Calculations on rock-salt MgO with 8 Be for Mg in 16 formula units (one quasi-random cell, stress-free, space group P1, pseudocubic axes a ≤ b ≤ c) with PBEsol (remark: not checked against measurements; the rock-salt cell is probably only metastable; includes local shifts around the defects) yield a site-averaged Mg polar displacement δ$_{a}$ of 0.001 angstrom, a mean Mg polar displacement ⟨u$_{b}$⟩ of 0.036 angstrom, an average c-axis polar displacement of magnesium atoms of 0.094 angstrom and an ionic dipole moment per unit volume from formal charges of 69.7 μC/cm².
Calculations on Be-alloyed rock-salt MgO containing 1 Be in place of Mg per 16 formula units ((111) film at -2% biaxial strain, space group Cm, pseudocubic axes a ≤ b ≤ c) with r²SCAN+rVV10 (remark: not checked against measurements; includes local shifts around the defects) yield a site-averaged Mg polar displacement δ$_{a}$ of 0.015 angstrom, a mean Mg polar displacement ⟨u$_{b}$⟩ of 0.015 angstrom, an average c-axis polar displacement of magnesium atoms of 0.015 angstrom and an ionic dipole moment per unit volume from formal charges of 10.5 μC/cm².
Calculations on a (111) superlattice of rock-salt MgO and BeO (4 and 2 cation planes in turn, stress-free, space group Cm, pseudocubic axes a ≤ b ≤ c) with LDA (remark: not checked against measurements; the rock-salt cell is partly reconstructed; functionals give different space groups) yield a site-averaged Mg polar displacement δ$_{a}$ of 0.038 angstrom, a mean Mg polar displacement ⟨u$_{b}$⟩ of 0.127 angstrom, an average c-axis polar displacement of magnesium atoms of 0.003 angstrom and an ionic dipole moment per unit volume from formal charges of 44.1 μC/cm².
Calculations on rock-salt MgO with 2 Be for Mg in 16 formula units (one quasi-random cell, (001) film at +1% biaxial strain, space group P1, pseudocubic axes a ≤ b) with LDA (remark: not checked against measurements; includes local shifts around the defects) yield a site-averaged Mg polar displacement δ$_{a}$ of 0.028 angstrom, a mean Mg polar displacement ⟨u$_{b}$⟩ of 0.013 angstrom, an average c-axis polar displacement of magnesium atoms of 0.023 angstrom and an ionic dipole moment per unit volume from formal charges of 19.2 μC/cm².
With r²SCAN+rVV10, we obtain for rock-salt MgO with 2 Be for Mg in 16 formula units (one quasi-random cell, (001) film clamped to the lattice of VN, space group P1, pseudocubic axes a ≤ b) (remark: not checked against measurements; includes local shifts around the defects) a site-averaged Mg polar displacement δ$_{a}$ of 0.021 angstrom, a mean Mg polar displacement ⟨u$_{b}$⟩ of 0.007 angstrom, an average c-axis polar displacement of magnesium atoms of 0.032 angstrom and an ionic dipole moment per unit volume from formal charges of 19.2 μC/cm².
Calculations on Be-alloyed rock-salt MgO containing 4 Be in place of Mg per 16 formula units (one quasi-random cell, (001) film at 0% biaxial strain, space group P1, pseudocubic axes a ≤ b) with LDA (remark: not checked against measurements; includes local shifts around the defects) yield a site-averaged Mg polar displacement δ$_{a}$ of 0.043 angstrom, a mean Mg polar displacement ⟨u$_{b}$⟩ of 0.047 angstrom, an average c-axis polar displacement of magnesium atoms of 0.068 angstrom and an ionic dipole moment per unit volume from formal charges of 49.7 μC/cm².
With r²SCAN+rVV10, we obtain for a (001) MgO/BeO superlattice in the rock-salt structure (4 and 2 cation planes in turn, stress-free, space group Pmn21, pseudocubic axes a ≤ b) (remark: not checked against measurements; the rock-salt cell is probably only metastable) a site-averaged Mg polar displacement δ$_{a}$ of 0.114 angstrom, a mean Mg polar displacement ⟨u$_{b}$⟩ of 0.114 angstrom, an average c-axis polar displacement of magnesium atoms of 0.000 angstrom and an ionic dipole moment per unit volume from formal charges of 53.9 μC/cm².
Calculations on Be-alloyed rock-salt MgO containing 1 Be in place of Mg per 16 formula units ((111) film clamped to the lattice of NbN, space group Cm, pseudocubic axes a ≤ b ≤ c) with r²SCAN+rVV10 (remark: not checked against measurements; includes local shifts around the defects) yield a site-averaged Mg polar displacement δ$_{a}$ of 0.018 angstrom, a mean Mg polar displacement ⟨u$_{b}$⟩ of 0.024 angstrom, an average c-axis polar displacement of magnesium atoms of 0.024 angstrom and an ionic dipole moment per unit volume from formal charges of 14.3 μC/cm².
Calculations on Be-alloyed rock-salt MgO containing 2 Be in place of Mg per 16 formula units (one quasi-random cell, (001) film clamped to the lattice of TiN, space group P1, pseudocubic axes a ≤ b) with PBEsol (remark: not checked against measurements; includes local shifts around the defects) yield a site-averaged Mg polar displacement δ$_{a}$ of 0.028 angstrom, a mean Mg polar displacement ⟨u$_{b}$⟩ of 0.013 angstrom, an average c-axis polar displacement of magnesium atoms of 0.026 angstrom and an ionic dipole moment per unit volume from formal charges of 19.3 μC/cm².
With r²SCAN+rVV10, we obtain for Be-alloyed rock-salt MgO containing 4 Be in place of Mg per 16 formula units (one quasi-random cell, (001) film clamped to the lattice of TiN, space group P1, pseudocubic axes a ≤ b) (remark: not checked against measurements; includes local shifts around the defects) a site-averaged Mg polar displacement δ$_{a}$ of 0.055 angstrom, a mean Mg polar displacement ⟨u$_{b}$⟩ of 0.058 angstrom, an average c-axis polar displacement of magnesium atoms of 0.066 angstrom and an ionic dipole moment per unit volume from formal charges of 53.0 μC/cm².
Calculations on a (001) MgO/BeO superlattice in the rock-salt structure (1 and 1 cation planes in turn, stress-free, space group P21, pseudocubic axes a ≤ b) with LDA (remark: not checked against measurements; the rock-salt cell is probably only metastable) yield a site-averaged Mg polar displacement δ$_{a}$ of 0.000 angstrom, a mean Mg polar displacement ⟨u$_{b}$⟩ of 0.153 angstrom, an average c-axis polar displacement of magnesium atoms of 0.000 angstrom and an ionic dipole moment per unit volume from formal charges of 57.3 μC/cm².
Calculations on Be-alloyed rock-salt MgO containing 5 Be in place of Mg per 16 formula units (one quasi-random cell, stress-free, space group P1, pseudocubic axes a ≤ b ≤ c) with r²SCAN+rVV10 (remark: not checked against measurements; includes local shifts around the defects) yield a site-averaged Mg polar displacement δ$_{a}$ of 0.025 angstrom, a mean Mg polar displacement ⟨u$_{b}$⟩ of 0.006 angstrom, an average c-axis polar displacement of magnesium atoms of 0.150 angstrom and an ionic dipole moment per unit volume from formal charges of 58.6 μC/cm².